magnesia (space group Fm-3m, no. 225), hydrogen interstitial neighboring the hydrogen interstitial (H(i)–H(i)), defect charge of 0; r2SCAN (remark: such values missed their lab check, which had only other elements; the frozen core may make Mg's shifts 10 to 20% too large); initial-state Mg 2p binding-energy shift from the perfect crystal (mean over 3 atoms 1.9 Å from the defect's centre): 0.42 eV; initial-state Mg 2p binding-energy shift from the perfect crystal (one atom 2.6 Å from the defect's centre): 0.18 eV; initial-state Mg 2p binding-energy shift from the perfect crystal (mean over 3 atoms 2.9 Å from the defect's centre): -0.22 eV